Task: estimate the MS2 result for AlZr$_3$ in Pm-3m, No. 221.
Answer: spin moment per Zr atom 0.00 μB